With DFT-r2SCAN, we obtain for monoclinic LaScTcO$_{6}$ (C2, No. 5) an E$_{f}$ of -2.8 eV per atom.
With DFT-r2SCAN, we obtain for orthorhombic Ni$_{5}$Zn (Cmmm, No. 65) an E$_{f}$ of -0.1 eV per atom.
With r²SCAN+rVV10, we obtain for triclinic C$_{14}$H$_{22}$N$_{2}$NiO$_{4}$S$_{4}$ (P$\bar{1}$, No. 2) an E$_{f}$ of -0.3 eV per atom.
Calculations on monoclinic Ba$_{8}$Rh$_{2}$Pt (C2/m, No. 12) with r²SCAN+rVV10 yield an E$_{f}$ of -0.3 eV per atom.
With r²SCAN+rVV10, we obtain for C5H6F6O2 (P1) an E$_{f}$ of -1.0 eV per atom.
With DFT-r2SCAN, we obtain for tetragonal ScTaSbO$_{6}$ (P4$_{2}$nm, No. 102) an E$_{f}$ of -2.7 eV per atom.
Calculations on triclinic NiMo$_{3}$S$_{4}$ (P$\bar{1}$, No. 2) with DFT-r2SCAN yield an E$_{f}$ of -0.7 eV per atom.
With r²SCAN+rVV10, we obtain for rhombohedral Ba$_{10}$N$_{5}$ICl$_{4}$ (R$\bar{3}$m, No. 166) an E$_{f}$ of -1.6 eV per atom.
With DFT-r2SCAN, we obtain for orthorhombic Ta$_{2}$Rh$_{5}$Ge (Pbam, No. 55) an E$_{f}$ of -0.6 eV per atom.
Calculations on hexagonal Ti$_{5}$CoSn$_{3}$ (P6$_{3}$/mcm, No. 193) with DFT-r2SCAN yield an E$_{f}$ of -0.4 eV per atom.
Calculations on orthorhombic La$_{3}$Ag$_{9}$Al$_{2}$ (Immm, No. 71) with DFT-r2SCAN yield an E$_{f}$ of -0.2 eV per atom.
Calculations on monoclinic C$_{3}$H$_{9}$N$_{9}$O$_{2}$ (P2$_{1}$, No. 4) with r²SCAN+rVV10 yield an E$_{f}$ of -0.1 eV per atom.